Cu$_3$B$_7$O$_{13}$I boracite by r2SCAN+U => total magnetic moment per atom 0.0 μ_B/atom
CuFe$_2$F$_8$·2H$_2$O (C2/c, No. 15) by r2SCAN+U => total magnetic moment per atom 0.0 μ_B/atom
Co$_6$ZnAl$_5$ (Cmmm, No. 65) by r2SCAN => total magnetic moment per atom 0.0 μ_B/atom
YCo$_4$Si$_2$ (P4$_2$/mnm, No. 136) by r2SCAN => total magnetic moment per atom 0.8 μ_B/atom
Sr$_4$SnSbO (Cmcm, No. 63) by r2SCAN+rVV10 => total magnetic moment per atom 0.0 μ_B/atom
Cu(IO$_3$)$_2$ (P2$_1$/m, No. 11) by r2SCAN+rVV10 => total magnetic moment per atom 0.1 μ_B/atom
Cs$_3$Sr$_2$NpO$_6$ (C2/m, No. 12) by r2SCAN => total magnetic moment per atom 0.2 μ_B/atom
BaV2F6 (P-31m) by r2SCAN+U => total magnetic moment per atom 0.0 μ_B/atom